First-principles data

We ran r2SCAN on HSE06 geometries on Ca on Al's site next to Ga on Al's site in wurtzite AlN [P63mc] (charge +1, spin 1, about C1 symmetry) and found that its sum of Al atomic spin populations is -0.01 electrons, its sum of Ca atomic spin populations is 0.10 electrons, its sum of Ga atomic spin populations is -0.01 electrons and its sum of N atomic spin populations is 1.92 electrons.